Simulation summary

## Ag$_{8}$Cd$_{4}$MnSn$_{3}$Se$_{12}$S$_{4}$ (space group No. 8)
r2SCANh results
largest atomic magnetic moment: 3.91 μ_B
net magnetization: 0.04 T

## TmYPd (space group No. 62)
DFT-r2SCAN results
density ρ: 8.18 g/cm³
formation energy ΔE$_{cp}$ relative to the most competing phases: -3 meV per atom
density of states at the Fermi level: 1.00 per eV per atom

## (SF$_{6}$)(SeF$_{6}$)$_{7}$ (space group No. 148)
HSE06+D3 results
cell volume per atom: 14.6 Å³ per atom

## Ho$_{10}$AsTe$_{11}$ (space group No. 2), spin-paired calculation
r2SCAN+rVV10 results
ΔH$_{f}$: -1.65 eV atom⁻¹

## NiGeO$_{3}$ (space group No. 15)
r2SCAN+U+rVV10 results
cell volume per atom: 10.6 Å³ per atom

## BaAs$_{2}$P (space group No. 12)
r2SCAN+rVV10 results
net magnetic moment μ: 0.00 μ_B/atom

## CdZn$_{2}$S$_{3}$ (space group No. 9)
TASK results
calculated difference between the minimum direct gap and the fundamental gap with the TASK functional: 0.00 eV

## Y$_{2}$Ir$_{2}$O$_{7}$ (space group No. 227)
DFT-PBEsol results
density ρ: 8.67 g/cm³
formation energy ΔE$_{cp}$ relative to the most competing phases: -17 meV per atom
density of states at the Fermi level: 0.58 per eV per atom

## defect chalcopyrite HgGa$_{2}$Se$_{4}$
G0W0 from r2SCAN (with r2SCAN's spin-orbit coupling added) results
calculated lowest direct energy gap at the G0W0 level including spin–orbit interaction: 1.96 eV
lowest direct bandgap relative to the fundamental bandgap (one-shot GW with spin-orbit interaction): 0.00 eV

## rock-salt ScN, (100) surface
PET-MAD, on structures that it relaxed and DFT didn't results
remark: on (100), with the saddle 0.69 eV below the gas
E$_{a}$(H$_{2}$O(g) dissociative adsorption, MLIP//MLIP): 0.00 eV

## ZnZrN$_{2}$ (space group No. 33)
DFT-r2SCAN results
density ρ: 5.65 g/cm³
formation energy ΔE$_{cp}$ relative to the most competing phases: 59 meV per atom
cohesion energy: 5.24 eV atom⁻¹

## Ca$_{7}$PdF$_{16}$ (space group No. 166), (0001) surface
DFT-r2SCAN results
surface energy: 0.43 J/m^2

## cinnabar-type HgSe (space group P3221), Tl on Hg's site
the study of a defect (r2SCAN+rVV10, against HSE06's band edges) results
defect formation energy at mid-gap under the most favorable growth conditions: 0.33 eV

## BiCrSb$_{14}$Te$_{24}$ (space group No. 8)
DFT-HSE06 results
calculated energy gap: 0.44 eV

## Ti$_{7}$Rh (space group No. 229)
DFT-r2SCAN results
calculated energy gap: 0.00 eV

## ZrNi$_{2}$Si$_{3}$ (space group No. 139)
DFT-r2SCAN results
net magnetic moment μ: 0.00 μ_B/atom

## FeNi4 (space group Cmmm), transition: Curie
r2SCAN linear response results
mean-field Curie temperature from linear-response theory: 1760 K
Weiss temperature from linear-response exchange parameters: 1760 K
magnon bandwidth from linear-response theory: 216 meV

## La$_{5}$Bi$_{2}$O$_{12}$ (space group No. 12)
DFT-r2SCAN results
bulk modulus B: 121 GPa

## AgCd$_{2}$InSe$_{4}$ (space group No. 121)
r2SCAN+rVV10 results
density ρ: 5.66 g/cm³
cohesion energy: 3.02 eV atom⁻¹

## K$_{4}$HfSe$_{4}$ (space group No. 137), V$_{\mathrm{Se}}^{×}$ defect
r2SCAN+rVV10 results
M$_{tot}$(with vacancy) − M$_{tot}$(pristine): 0.00 μ_B

## PrEuRuH$_{6}$ (space group No. 216), (331) surface
DFT-r2SCAN results
surface energy: 0.74 J/m^2

## V4C3 (space group Cmmm), interstitial B
DFT-r2SCAN results
binding energy E$_{b}$ of one inserted B atom: 0.42 eV
change in cell volume induced by one extra boron atom: 5.1 Å3
change in total magnetic moment of the cell on adding one B atom: 0.00 μ_B

## La$_{5}$Sn$_{2}$Te$_{2}$ (space group No. 64), (100) surface
DFT-r2SCAN results
remark: on (100), with the saddle 0.47 eV below the gas
r2SCAN activation energy for H$_{2}$O dissociation from the gas phase: 0.00 eV

## Bi4Te3Se3 (space group R3m), interstitial Zn
a hydrogen-like model (on r2SCAN+rVV10's band mass) results
remark: a hydrogen-like estimate
position of the defect's donor level below E$_{CBM}$: 0.00 eV
deepest defect transition level, from the nearer of the VBM and CBM: 0.00 eV

## Ba$_{2}$NbN$_{3}$ (space group No. 15)
DFT-HSE06 results
calculated energy gap: 2.93 eV

## Nb3Mo2Ru (space group P4/mmm), (111) surface
DFT-r2SCAN results
workfunction: 4.27 eV

## TiMoN$_{2}$ (space group No. 187)
DFT-r2SCAN results
ΔH$_{f}$: -1.08 eV atom⁻¹

## NaGaP (space group No. 12), V$_{\mathrm{Ga}}^{×}$ defect
DFT-r2SCAN results
M$_{tot}$(with vacancy) − M$_{tot}$(pristine): 0.21 μ_B

## ScMnGe (space group Pnma)
DFT-r2SCAN results
density ρ: 5.48 g/cm³
formation energy ΔE$_{cp}$ relative to the most competing phases: -53 meV per atom
cohesion energy: 4.40 eV atom⁻¹
density of states at the Fermi level: 0.64 per eV per atom

## Zr5Se4 (space group I4/m), (110) surface
DFT-r2SCAN results
surface energy: 0.56 J/m^2

## lithium aluminum diselenide (space group Pna2₁)
DFT-r2SCAN results
net magnetic moment μ: 0.00 μ_B/atom

## PtBiSb (space group P213)
r2SCAN+rVV10 results
net magnetic moment μ: 0.00 μ_B/atom